Compound & System & Theory & Remark & Result \\
\hline
interstitial hydrogen in amorphous gallium zinc oxide (Ga:Zn = 5:1) & averaged over samples, Fermi level at E$_C$, chemical potential from ½H$_2$ & HSE06 & a learned potential made the glass; the activation energy is too high, to judge by measurements & E$_f$ + E$_m$ (lowest formation energy, long-range migration barrier), q = +1 1.07 eV \\
interstitial H in amorphous In-Ga-Zn oxide (In:Ga:Zn = 2:1:3) & 162-atom sample no. 5, Fermi level at the conduction band minimum, against ½H2 & HSE06 (relaxed in HSE06) & a learned potential made the glass; the activation energy is too high, to judge by measurements & E$_f$ + E$_m$ (lowest formation energy, long-range migration barrier), q = +1 0.19 eV \\
missing oxygen atom in amorphous In-Ga-Zn oxide with In, Ga and Zn in the atomic ratio 2:1:2 & realization no. 1 of the 161-atom cell, electron chemical potential at the CBM, atomic reference ½O$_2$ & HISS & a learned potential made the glass; not checked against measurements; corrected for the glass's own relaxation & E$_f$ + E$_m$ (lowest formation energy, long-range migration barrier), q = +2 3.98 eV \\
missing oxygen atom in amorphous In-Ga-Zn oxide with In, Ga and Zn in the atomic ratio 1:1:4 & realization no. 2 of the 156-atom cell, electron chemical potential at the CBM, atomic reference ½O$_2$ & DD-PBE0 & a learned potential made the glass; not checked against measurements; corrected for the glass's own relaxation & E$_f$ + E$_m$ (lowest formation energy, long-range migration barrier), q = +2 4.34 eV \\
O vacancy in a-In$_2$O$_3$ & realization no. 1 of the 180-atom cell, electron chemical potential at the CBM, atomic reference ½O$_2$ & DD-PBE0 & a learned potential made the glass; not checked against measurements; corrected for the glass's own relaxation; a lower path may be missing & E$_f$ + E$_m$ (lowest formation energy, long-range migration barrier), q = +2 2.47 eV \\
H_i defect in amorphous In-Ga-Zn oxide, cation ratio In:Ga:Zn = 10:1:1 & realization no. 7 of the 177-atom cell, electron chemical potential at the CBM, atomic reference ½H$_2$ & DD-PBE0 & a learned potential made the glass; the activation energy is too high, to judge by measurements & E$_f$ + E$_m$ (lowest formation energy, long-range migration barrier), q = +1 0.16 eV \\
an O vacancy in amorphous In-Zn oxide (In:Zn = 5:1) & 174-atom sample no. 2, Fermi level at the conduction band minimum, against ½O2 & r2SCAN & a learned potential made the glass; not checked against measurements & E$_f$ + E$_m$ (lowest formation energy, long-range migration barrier), q = +2 2.09 eV \\
missing oxygen atom in amorphous In-Ga-Zn oxide with In, Ga and Zn in the atomic ratio 3:2:1 & realization no. 5 of the 174-atom cell, electron chemical potential at the CBM, atomic reference ½O$_2$ & HSE06 (relaxed in HSE06) & a learned potential made the glass; not checked against measurements & E$_f$ + E$_m$ (lowest formation energy, long-range migration barrier), q = +2 3.51 eV \\
interstitial H in amorphous In-Ga oxide (In:Ga = 2:1) & 180-atom sample no. 7, Fermi level at the conduction band minimum, against ½H2 & HSE06 & a learned potential made the glass; the activation energy is too high, to judge by measurements & E$_f$ + E$_m$ (lowest formation energy, long-range migration barrier), q = +1 -0.01 eV \\
interstitial H in amorphous Ga-Zn oxide (Ga:Zn = 1:1) & 162-atom sample no. 7, Fermi level at the conduction band minimum, against ½H2 & HSE06 (relaxed in HSE06) & a learned potential made the glass; the activation energy is too high, to judge by measurements & E$_f$ + E$_m$ (lowest formation energy, long-range migration barrier), q = +1 0.93 eV \\
an O vacancy in amorphous InGaZnO4 of low density (4.75 g/cm³) & 168-atom sample no. 5, Fermi level at the conduction band minimum, against ½O2 & HSE06 & a learned potential made the glass; not checked against measurements; corrected for the glass's own relaxation & E$_f$ + E$_m$ (lowest formation energy, long-range migration barrier), q = +2 4.47 eV \\
oxygen vacancy in amorphous indium–zinc oxide (In:Zn atomic ratio 1:1) & realization no. 2 of the 162-atom cell, electron chemical potential at the CBM, atomic reference ½O$_2$ & HSE06 (relaxed in HSE06) & a learned potential made the glass; not checked against measurements & E$_f$ + E$_m$ (lowest formation energy, long-range migration barrier), q = +2 2.87 eV \\
oxygen vacancy in amorphous indium–gallium oxide (In:Ga atomic ratio 1:2) & realization no. 2 of the 180-atom cell, electron chemical potential at the CBM, atomic reference ½O$_2$ & HSE06 (relaxed in HSE06) & a learned potential made the glass; not checked against measurements; corrected for the glass's own relaxation & E$_f$ + E$_m$ (lowest formation energy, long-range migration barrier), q = +2 4.15 eV \\
H_i defect in amorphous In-Ga-Zn oxide, cation ratio In:Ga:Zn = 2:3:1 & realization no. 3 of the 174-atom cell, electron chemical potential at the CBM, atomic reference ½H$_2$ & HSE06 & a learned potential made the glass; the activation energy is too high, to judge by measurements & E$_f$ + E$_m$ (lowest formation energy, long-range migration barrier), q = +1 0.53 eV \\
missing oxygen atom in amorphous In-Ga-Zn oxide with In, Ga and Zn in the atomic ratio 1:3:6 & averaged over samples, Fermi level at E$_C$, chemical potential from ½O$_2$ & r2SCAN & a learned potential made the glass; not checked against measurements & E$_f$ + E$_m$ (lowest formation energy, long-range migration barrier), q = +2 3.84 eV \\
interstitial hydrogen in amorphous indium gallium oxide (In:Ga = 1:1) & realization no. 4 of the 180-atom cell, electron chemical potential at the CBM, atomic reference ½H$_2$ & HSE06 & a learned potential made the glass; the activation energy is too high, to judge by measurements & E$_f$ + E$_m$ (lowest formation energy, long-range migration barrier), q = +1 0.33 eV \\
O vacancy in a-Ga$_2$O$_3$ & realization no. 7 of the 180-atom cell, electron chemical potential at the CBM, atomic reference ½O$_2$ & HISS & a learned potential made the glass; not checked against measurements; corrected for the glass's own relaxation & E$_f$ + E$_m$ (lowest formation energy, long-range migration barrier), q = +2 6.06 eV \\
oxygen vacancy in amorphous gallium–zinc oxide (Ga:Zn atomic ratio 2:1) & realization no. 7 of the 168-atom cell, electron chemical potential at the CBM, atomic reference ½O$_2$ & HSE06 (relaxed in HSE06) & a learned potential made the glass; not checked against measurements; corrected for the glass's own relaxation & E$_f$ + E$_m$ (lowest formation energy, long-range migration barrier), q = +2 4.80 eV \\
oxygen vacancy in amorphous indium–zinc oxide (In:Zn atomic ratio 1:5) & realization no. 4 of the 150-atom cell, electron chemical potential at the CBM, atomic reference ½O$_2$ & HISS & a learned potential made the glass; not checked against measurements; the highest saddle's energy is only estimated & E$_f$ + E$_m$ (lowest formation energy, long-range migration barrier), q = +2 3.84 eV \\
oxygen vacancy in amorphous indium–zinc oxide (In:Zn atomic ratio 1:2) & realization no. 5 of the 156-atom cell, electron chemical potential at the CBM, atomic reference ½O$_2$ & HSE06 (relaxed in HSE06) & a learned potential made the glass; not checked against measurements; the highest saddle's energy is only estimated & E$_f$ + E$_m$ (lowest formation energy, long-range migration barrier), q = +2 3.12 eV \\
interstitial hydrogen in amorphous indium gallium oxide (In:Ga = 1:5) & realization no. 4 of the 180-atom cell, electron chemical potential at the CBM, atomic reference ½H$_2$ & HISS & a learned potential made the glass; the activation energy is too high, to judge by measurements & E$_f$ + E$_m$ (lowest formation energy, long-range migration barrier), q = +1 1.30 eV \\
missing oxygen atom in amorphous In-Ga-Zn oxide with In, Ga and Zn in the atomic ratio 5:1:3 & realization no. 2 of the 168-atom cell, electron chemical potential at the CBM, atomic reference ½O$_2$ & HISS & a learned potential made the glass; not checked against measurements; the highest saddle's energy is only estimated; corrected for the glass's own relaxation & E$_f$ + E$_m$ (lowest formation energy, long-range migration barrier), q = +2 3.83 eV \\
missing oxygen atom in amorphous In-Ga-Zn oxide with In, Ga and Zn in the atomic ratio 1:1:2 & realization no. 2 of the 162-atom cell, electron chemical potential at the CBM, atomic reference ½O$_2$ & r2SCAN & a learned potential made the glass; not checked against measurements & E$_f$ + E$_m$ (lowest formation energy, long-range migration barrier), q = +2 3.24 eV \\
H_i defect in amorphous In-Ga-Zn oxide, cation ratio In:Ga:Zn = 3:1:1 & realization no. 4 of the 168-atom cell, electron chemical potential at the CBM, atomic reference ½H$_2$ & HSE06 & a learned potential made the glass; the activation energy is too high, to judge by measurements & E$_f$ + E$_m$ (lowest formation energy, long-range migration barrier), q = +1 -0.10 eV \\
missing oxygen atom in amorphous In-Ga-Zn oxide with In, Ga and Zn in the atomic ratio 5:1:6 & realization no. 1 of the 162-atom cell, electron chemical potential at the CBM, atomic reference ½O$_2$ & HISS & a learned potential made the glass; not checked against measurements; the highest saddle's energy is only estimated & E$_f$ + E$_m$ (lowest formation energy, long-range migration barrier), q = +2 3.59 eV \\
interstitial hydrogen in amorphous indium zinc oxide (In:Zn = 2:1) & averaged over samples, Fermi level at E$_C$, chemical potential from ½H$_2$ & HSE06 & a learned potential made the glass; the activation energy is too high, to judge by measurements & E$_f$ + E$_m$ (lowest formation energy, long-range migration barrier), q = +1 -0.20 eV \\
interstitial H in amorphous In-Ga-Zn oxide (In:Ga:Zn = 2:2:1) & 168-atom sample no. 4, Fermi level at the conduction band minimum, against ½H2 & DD-PBE0 & a learned potential made the glass; the activation energy is too high, to judge by measurements & E$_f$ + E$_m$ (lowest formation energy, long-range migration barrier), q = +1 0.86 eV \\
missing oxygen atom in amorphous In-Ga-Zn oxide with In, Ga and Zn in the atomic ratio 1:3:2 & realization no. 2 of the 168-atom cell, electron chemical potential at the CBM, atomic reference ½O$_2$ & HSE06 (relaxed in HSE06) & a learned potential made the glass; not checked against measurements & E$_f$ + E$_m$ (lowest formation energy, long-range migration barrier), q = +2 4.55 eV \\
interstitial hydrogen in amorphous gallium zinc oxide (Ga:Zn = 1:5) & realization no. 2 of the 150-atom cell, electron chemical potential at the CBM, atomic reference ½H$_2$ & HISS & a learned potential made the glass; the activation energy is too high, to judge by measurements & E$_f$ + E$_m$ (lowest formation energy, long-range migration barrier), q = +1 0.83 eV \\
missing oxygen atom in amorphous In-Ga-Zn oxide with In, Ga and Zn in the atomic ratio 1:2:1 & realization no. 2 of the 171-atom cell, electron chemical potential at the CBM, atomic reference ½O$_2$ & HISS & a learned potential made the glass; not checked against measurements; corrected for the glass's own relaxation & E$_f$ + E$_m$ (lowest formation energy, long-range migration barrier), q = +2 4.45 eV \\
interstitial H in amorphous In-Ga-Zn oxide (In:Ga:Zn = 2:1:1) & 171-atom sample no. 7, Fermi level at the conduction band minimum, against ½H2 & DD-PBE0 & a learned potential made the glass; the activation energy is too high, to judge by measurements & E$_f$ + E$_m$ (lowest formation energy, long-range migration barrier), q = +1 0.44 eV \\
interstitial hydrogen in amorphous indium gallium oxide (In:Ga = 3:1) & realization no. 3 of the 180-atom cell, electron chemical potential at the CBM, atomic reference ½H$_2$ & HSE06 & a learned potential made the glass; the activation energy is too high, to judge by measurements & E$_f$ + E$_m$ (lowest formation energy, long-range migration barrier), q = +1 -0.09 eV \\